{"formula": "Si(100)-(2×1), with one H on each dimer atom", "case": "reaction Si-H* + SiHCl3 → Si-Cl* + SiH2Cl2 (ligand's swap with surface hydrogen), 1.18 nm² cell", "xc": "r2SCAN+rVV10", "change in the cell's outward dipole (at the transition state, from the surface before the step) [e Å]": -0.28, "Hirshfeld charge of the reacting H atom (at the transition state) [e]": -0.09, "Hirshfeld charge of the reacting Cl atom (at the transition state) [e]": -0.09, "change in the cell's outward dipole (after the step, with any gaseous product gone, from the surface before the step) [e Å]": -0.13}